Simulation summary

HfSBr (Pmmn)
functional: rev-vdW-DF2
heat of formation: -1.5 eV atom⁻¹

chalcopyrite MgSnAs2 (No. 122)
functional: r2SCANh
heat of formation: -0.4 eV atom⁻¹

Ti2CAs (No. 194)
functional: r²SCAN
heat of formation: -1.0 eV atom⁻¹

Sc11Os4 (No. 225)
functional: r²SCAN
heat of formation: -0.4 eV atom⁻¹